DFT results

crystal & symmetry & case & functional & result & experiment \\
\hline
Cl₂H₂MoO₃ & Pmn2₁ & Mo-site Nb (Nb_Mo), 1 of 4 replaced & r2SCAN+rVV10 & total spin moment ms of the cell 1 μB; maximum local spin moment 0.569 μB & - \\
As₂BaO₈Se & C2/m & - & r²SCAN & crystal density 4.571 g/cm³; nearest-neighbor distance averaged over all atoms 1.808 Å; unit cell dimension a 8.213 Å; b lattice parameter 5.514 Å; c lattice constant 7.961 Å; conventional unit-cell parameter β 95.16 degrees & - \\
HfIrSn & F-43m & (110) surface, 8.9 Å film & GGA-PBEsol & E_surf 1.72 J/m2 & - \\
(100) O₈SrV₃ surface & C2/m & 4.3 Å slab & r2SCAN+rVV10 & net magnetization 0.08 μB per atom & - \\
TiO2-II & Pbcn & Ir substituting for Ti, 1 in 8 & GGA-PBEsol & substitutional energy 7.66 eV & - \\
ordered Sn₁.₅Si₁.₅N₄ & Pm & - & PBEsol+D3(BJ) & cell volume per atom 13.1 Å^3/atom & - \\
(001) rock salt NaCl surface & - & 5.6 Å slab & HSE06@PBE & calculated E_gap 6.40 eV & bulk NaCl (Fm-3m): band gap 8.97 eV \\
FrRbSb₃ & Fmmm & neutral Fr on the Rb site (Fr_Rb), 30-atom supercell, elemental reference states & r²SCAN & defect formation energy 0.08 eV & - \\